Simulation summary

MS-PBEl gives the neutral point defect P_In (next to 2 N) in orthorhombic In4NPAs2 [Pmm2, No. 25] (32-atom cell, from the pure elements) (remark: doubtful: it includes the strain energy of another functional's geometry) a formation energy of 1.04 eV.
PBEsol predicts that tetragonal CaKRbH4 (100) [I4mm, No. 107] (4.4 Å film) has an ionization energy of 4.02 eV.
PET-MAD-S 1.6 (machine-learned potential) predicts that monoclinic Sc4SbTeS2 [P2/m, No. 10] has a shear modulus (Hill average) of 47.41 GPa, a Young's modulus (Hill average) of 118.7 GPa, a highest zone-centre vibration of the computed cell of 329.5 cm⁻¹, a Poisson's ratio (Hill average) of 0.251, a longitudinal speed of sound in a polycrystal of 5.432 km/s and a transverse speed of sound in a polycrystal of 3.130 km/s.
HSE06 predicts that hexagonal Zn6TiSc2 [P6/mmm, No. 191] has a theoretical band gap of 0.00 eV.
BEEF-vdW gives the point defect Sn_Pt in cubic Pt3NaO4 [Pm-3n, No. 223] (1 in 12) a density of states within about 0.4 eV of the Fermi level of 0.195 states/eV per atom.
N12 predicts that the neutral point defect V_Pb (site 6 of 7) in monoclinic Pb7S4Se3 [Cm, No. 8] (42-atom cell, from the pure elements) (remark: doubtful: it includes the strain energy of another functional's geometry) has a formation energy of 2.07 eV.
OFR2 gives orthorhombic GdSr2O4 [Pbam, No. 55] a density of states within about 0.4 eV of the Fermi level of 0.389 states/eV per atom and a largest spin moment on one atom of 6.477 μB.
PBEsol predicts that the point defect Ag_Ti in hexagonal Ti3Se4 [P63/m, No. 176] (1 in 12) has a substitution energy of 3.27 eV.
HSE06 gives the (101) surface of Tl2MnCl2Br4 [I4/mmm] (5.7 Å film) a net magnetic moment of 0.33 μB/atom.
PET-OMAD-S (machine-learned potential) predicts that the neutral point defect V_N in trigonal InZr3CN [P-3m1, No. 164] (36-atom cell, from the pure elements) has a formation energy of 3.94 eV.
MACE-MPA-0 (machine-learned potential) predicts that tetragonal Ga7N2P5 [I-4m2, No. 119] has a shear modulus (Hill average) of 41.02 GPa, a Young's modulus (Hill average) of 106.2 GPa, an elastic constant C11 of 155.6 GPa, an elastic constant C12 of 48.31 GPa, an elastic constant C13 of 65.43 GPa and an elastic constant C33 of 110.8 GPa.
TASK predicts that the point defect Sn_Hf (next to 2 S and 4 Se) in a sheet of ordered Hf0.4Zr0.6S1.4Se0.6 (1 in 4) has a theoretical widest gap near the Fermi level of 1.331 eV and a theoretical gap between filled and empty levels of 1.331 eV.
HSEsol gives the neutral point defect v_P in tetragonal NiVLaP2 [I-4m2, No. 119] (25-atom cell) a density of states within about 0.4 eV of the Fermi level of 0.298 states/eV per atom, a spin polarisation near the Fermi level of 32.98 %, a net spin moment of the cell of 11.55 μB and a largest spin moment on one atom of 2.216 μB.
HSE06+D3(BJ) predicts that the point defect Mn_Te in trigonal InSiTe3 [P-31m, No. 162] (1 in 18) has a net spin moment of the cell of 3 μB and a largest spin moment on one atom of 4.218 μB.
r2SCAN predicts that the neutral point defect V_O (site 5 of 8) in monoclinic ordered Sn0.75Ge0.25O2 [Cm, No. 8] (36-atom cell, from the pure elements) has a formation energy of 4.07 eV.
r2SCAN gives a neutral Ni vacancy in Ba2NiAuAs2 [P-6m2] (24-atom cell, from the pure elements) a formation energy of -0.43 eV.
BLYP gives orthorhombic GeCSi6 [Cmm2, No. 35] (remark: doubtful: it includes the strain energy of another functional's geometry) an energy of mixing from GeSi3 and CSi3 in the Cmme structure of -74.75 meV/atom.
PBEsol predicts that the (100) facet of tetragonal uranium oxysulfide (UOS) [P4/nmm, No. 129] (7.5 Å film) has a mean distance to the nearest neighbour of 2.359 Å, a distance between the film's outermost nuclei of 5.910 Å and a shortest distance between two atoms of 2.117 Å.
r2SCAN predicts that orthorhombic MgP2 [Cmce, No. 64] has a theoretical widest gap near the Fermi level of 0.987 eV and a theoretical gap between filled and empty levels of 0.987 eV.
r2SCAN0 predicts that the point defect Ti_Ba in cubic barium disilicide (BaSi2) [P4332, No. 212] (1 in 8) (remark: doubtful) has a theoretical widest gap near the Fermi level of 1.307 eV and a theoretical gap between filled and empty levels of 1.307 eV. In experiments on undoped BaSi2 (phase not stated), the band gap is 1.3 eV (approximate value).
MS-PBEl gives trigonal TaVCSe2 [P3m1, No. 156] a theoretical band gap of 0.00 eV.
r2SCAN+SOC predicts that the point defect Cd_Zn (site 3 of 3) in tetragonal AlZn4Ca2Ge3 [P-4m2, No. 115] (1 in 16) (remark: doubtful: it includes the strain energy of another functional's geometry) has a substitution energy of 0.56 eV.
PBEsol gives the neutral point defect Fe_Si in tetragonal triiron silicide (Fe3Si) [P4/mmm, No. 123] (32-atom cell) a density of states within about 0.4 eV of the Fermi level of 0.888 states/eV per atom, a spin polarisation near the Fermi level of 17.49 %, a net spin moment of the cell of 35.96 μB and a largest spin moment on one atom of 2.499 μB.
LDA predicts that monoclinic Zn6Au2Pd (100) [C2/m, No. 12] (8.3 Å film) (remark: doubtful) has a density of states within about 0.2 eV of the Fermi level of 0.358 states/eV per atom.